Simulation summary

crystal; space group; functional; ratio of coherence conductivity κ_c to total lattice thermal conductivity κ_L at 300 K (BTE with the r2SCAN functional) [%]; lattice thermal conductivity anisotropy ratio κ_max/κ_min at 300 K (BTE, r2SCAN); κ_lat along the lowest-conductivity axis (T = 300 K, BTE, r²SCAN) [W/mK]; average frequency-normalised phonon linewidth at 300 K (Boltzmann transport, r2SCAN) [%]; direction-averaged lattice thermal conductivity κ_L at 300 K from dispersion-corrected r2SCAN [W/mK]
ordered Mg₀.₂₅Hg₀.₂₅Zn₀.₅Se; I-42m, No. 121; Boltzmann equation in r2SCAN+rVV10; 4.00; 1.31; 1.97; 2.30; 2.38